First-principles data

Within r2SCAN + SOC, CeO6Ti2 (C2/c) is found to have a valence-band spin splitting of 0.00 meV, a spin-splitting parameter α of the valence band of 0.00 eV Å, a spin splitting of the conduction band of 0.00 meV and a conduction band spin splitting parameter αc of 0.00 eV Å. Ba2InO11V3 (P2_1/c) was studied in r2SCAN + SOC, where its valence-band spin splitting equals 0.00 meV, its spin-splitting parameter α of the valence band equals 0.00 eV Å, its spin splitting of the conduction band equals 0.00 meV and its conduction band spin splitting parameter αc equals 0.00 eV Å. Within r2SCAN + SOC, ScAsO4 (Cmcm) is found to have a valence-band spin splitting of 0.00 meV, a spin-splitting parameter α of the valence band of 0.00 eV Å, a spin splitting of the conduction band of 0.00 meV and a conduction band spin splitting parameter αc of 0.00 eV Å. LaPO4 (lanthanum phosphate) (Pnma) was studied in r2SCAN + SOC, where its valence-band spin splitting equals 0.00 meV, its spin-splitting parameter α of the valence band equals 0.00 eV Å, its spin splitting of the conduction band equals 0.00 meV and its conduction band spin splitting parameter αc equals 0.00 eV Å.